Crystal & Method & Shortest Ti-N distance (adsorbate Ti, surface N) [Å] & Shortest Ti-Ti bond length at the adsorbate/surface interface [Å] & Shortest F-Ti distance (adsorbate F, surface Ti) [Å] & Intra-adsorbate Ti–F bond length [Å] \\
\hline
TiF4 adsorbed on N/Ti-terminated TiN(100) & rev-vdW-DF2 & 1.88 & 2.93 & 2.13 & 1.94 \\